Simulation summary

Sr2BiSbO2Te3 (Cm, No. 8) was studied in LAK (remark: doubtful: it includes the strain energy of another functional's geometry), where its energy of mixing from Sr2Bi2O2Te3 and Sr2Sb2O2Te3 in the C2/m structure equals -0.592 meV/atom.